Calculated properties

crystal, symmetry, functional, calculated bandgap [eV], lab value
π-SnS, P2₁3, r²SCAN+rVV10, 1.63, "SnS (cubic, P213): optical gap 1.74 eV (film, chemical bath deposited, lowest bath temperature)"